First-principles data

amorphous InGaZnO_x (In/Ga/Zn molar ratio 3/2/1), O atom (bonded to 2 In and 1 Ga; 3.94 Å from the defect) at interstitial H (charge -1; as a hydroxyl; nearest metals Ga at 2.3 Å, Ga at 2.5 Å, In at 2.6 Å, In at 3.1 Å and In at 3.2 Å) | LAK on r²SCAN geometries (remark: such values missed their lab check; a learned potential made the glass; metals trap two of the electrons, and in HSE06 such forms are almost never as stable as charge +1; includes a lasting rearrangement of the glass) | oxygen-17 quadrupolar coupling C_Q 5.37 MHz
W at the Σ3 (112)[1-10] symmetric tilt grain boundary in fcc Cu, substituting on the most open Cu site, one solute atom per 0.63 nm² | r²SCAN (remark: this method missed its lab check) | solute segregation energy, referenced to a substitutional site in bulk Cu (negative values favour segregation) -0.21 eV
elemental ruthenium (Ru) (space group #194), free-standing (11-20) slab, 0.68 nm thick,, slab of 5 atomic layers, ordered N adlayer (5 atoms/nm²) on the top surface | PBEsol on rescaled r²SCAN geometries (remark: this method missed its lab check on elements' work functions) | WF (avg. of top and bottom faces) 4.82 eV
O interstitial near where Al2O3 meets the (0001) face of Al0.25Ga0.75N, 3.8 Å on the Al2O3 side of interface 1 (Ga-face Al0.25Ga0.75N(0001)/a-Al2O3), bonded to 2 Al + 1 O at charge 0 and to 3 Al at charge -2 | HSE (remark: one site in one model; a metastable level; this method missed its lab check; includes rebonding) | E_T,vert(-1→-2) − E_V(Al0.25Ga0.75N) 3.77 eV | E_rel (q: -1 → -2, after the vertical transition) 2.38 eV | 1D configuration coordinate offset ΔQ, charge states -1/-2 8.1 amu^½ Å
SnAg3 (space group #59), decohesion between adjacent (001) planes, D0a structure, b shortest and a longest axis, split between atomic layers 1.75 Å apart, each fracture surface with an outer layer of Ag and Sn | r²SCAN+rVV10 on r²SCAN geometries (remark: not checked against measurements) | relaxed W_sep (1×1 cell, total for the two surfaces) 1.884 J/m2 | unrelaxed work of separation (both surfaces combined) 1.922 J/m2 | critical stress σ_c for rigid cleavage, estimated at the r²SCAN peak-stress opening 10.3 GPa
amorphous InGaZnO_x (In/Ga/Zn molar ratio 1/3/6), Zn atom (bonded to 4 O; 3.09 Å from the defect) at an O vacancy (charge +2; the missing O was bonded to 2 Ga and 1 Zn; nearest metals Ga at 2.0 Å, Zn at 2.5 Å, Zn at 3.1 Å, Ga at 3.2 Å and Zn at 3.4 Å) | HSE06 on r²SCAN geometries (remark: such values missed their lab check; a learned potential made the glass; includes a lasting rearrangement of the glass) | ⁶⁷Zn quadrupole coupling constant (C_Q) -16.1 MHz
step from cyclo[CCCHCH(O)CHCH]* and O* (initial state) to cyclo[CCCHCCH(O)CH]* and OH* (final state) on the Ir(100) facet | RPBE//rev-vdW-DF2 | barrier height from the separately adsorbed reactants 1.66 eV
RuAl(110)/FE-Hf0.5Zr0.5O2(001) (Pca2_1)/RuAl(110) junction at zero bias (short circuit), 8 cation planes thick, ordered alloy, CsCl-type RuAl strained to fit the film, abrupt single-domain model, polarization counted from cubic fluorite, with 1/2 O removed for each outermost cation at its top interface, polarized toward the top interface | RPBE on r²SCAN+rVV10 geometries (remark: not checked against measurements) | electric field in the film perpendicular to the interfaces (positive in the polarisation direction) -0.1 MV/cm